Simulation summary

compound; space group; system; method; remark; result
AuGaI4; I-4, no. 82; in the AgGaI4 lattice; DFT (r2SCAN); -; average nearest-neighbor distance ⟨d_NN⟩ 2.617 Å
W3Ta; R-3m, no. 166; in the W3Fe lattice; revTPSS; -; electronic DOS in a window of about ±0.4 eV centered on the Fermi energy 0.363 states/eV per atom
MgTiNi2; Fm-3m, no. 225; -; hybrid DFT (HSE06); -; bulk modulus K 138 GPa
BaZn4Si3; P4/mmm, no. 123; -; DFT (r2SCAN); -; ΔE_f -0.2 eV atom⁻¹
HgB2C8N8; P-3m1, no. 164; (0001) plane strained biaxially by +3%; PET-MAD-S 1.6+D3(BJ) (machine-learned potential); -; V/N 18 Å³/atom
CuGa3P2Te2; P-4m2, no. 115; -; HISS; -; V/N 23 Å³/atom
BiScF6; R-3; -; PET-MAD-S 1.6 (machine-learned potential); without LO-TO splitting; highest-frequency Γ mode without LO–TO splitting 588 cm⁻¹
Ba3HfTiSnO9; P3m1; -; DFT (r2SCAN); -; ΔE_f -3.2 eV atom⁻¹